First-principles data

- orthorhombic YCu4Ga (No. 65), indium on the gallium site (In_Ga), 1 in every 6 substituted: BLYP (remark: doubtful: it includes the strain energy of another functional's geometry) substitution energy 0.7 eV
- Sr2ScPd7P3 (I-4m2), K substituting for Sr, 1 in 4: DFT-r2SCAN substitution energy 2.3 eV
- hexagonal Cs2AgAuTe2 (No. 187), potassium on the cesium site (K_Cs), 1 in every 8 substituted: DFT-HSE06 (remark: doubtful: it includes the strain energy of another functional's geometry) substitution energy 0.2 eV
- tetragonal Mg2CuAl (No. 99), zinc on the magnesium site (Zn_Mg) (next to 1 Al, 4 Cu and 8 Mg), 1 in every 16 substituted: DFT-r2SCAN substitution energy 0.1 eV
- orthorhombic V13W3 (No. 38), niobium on the tungsten site (Nb_W) (next to 12 V and 2 W), 1 in every 6 substituted: PET-OMat-S (machine-learned potential) substitution energy 0.5 eV
- orthorhombic In2Ga2PSb3 (No. 38), germanium on the gallium site (Ge_Ga) (next to 4 Sb), 1 in every 8 substituted: DFT-HSE06 substitution energy 1.0 eV
- trigonal Y3AsTe2 (No. 164), zirconium on the yttrium site (Zr_Y) (next to 3 As and 3 Te), 1 in every 12 substituted: SevenNet-l3i5 (machine-learned potential) substitution energy 1.2 eV
- Sn3Si5C6Ge2 (P1), Al substituting for Si (site 5 of 5), 1 in 10: DFT-r2SCAN substitution energy -1.4 eV
- cubic HfFeCoGa (No. 216), germanium on the gallium site (Ge_Ga), 1 in every 8 substituted: r2SCAN+rVV10+SOC (remark: doubtful: it includes the strain energy of another functional's geometry) substitution energy 0.3 eV
- half-Heusler TiPtGe (F-43m), Sr substituting for Ti, 1 in 8: MACE-MPA-0+D3(BJ) (machine-learned potential) substitution energy 2.1 eV
- YAlCO (R-3m), As substituting for C, 1 in 8: MS0 (remark: doubtful: it includes the strain energy of another functional's geometry) substitution energy -0.5 eV
- trigonal LiMn3S4F2 (No. 164), selenium on the sulfur site (Se_S) (3-fold site), 1 in every 12 substituted: rVV10 substitution energy 0.4 eV